* reaction TaH3(Cp)* → TaH3* + (Cp)* on N-terminated ε-TaN(10-11): rev-vdW-DF2 (remark: a much lower path may exist; DFT didn't follow the whole path) Ta-C distance in the transition state (breaking bond) 3.28 Å, magnitude of the transition state's imaginary frequency (rigid slab) 42 cm-1, net Bader charge on the adsorbate in the transition state -0.41 e, zero-point correction to the forward barrier -0.13 eV
* the reaction Ta(CH3)3Cl2* + H* → Ta(CH3)2Cl2* + CH4* on Al-terminated Al3Ta(110): rev-vdW-DF2 Ta-C distance in the transition state (breaking bond) 2.45 Å, C-H distance in the transition state (forming bond) 1.43 Å, magnitude of the transition state's imaginary frequency (rigid slab) 792 cm-1, net Bader charge on the adsorbate in the transition state -1.25 e, zero-point correction to the forward barrier 0.11 eV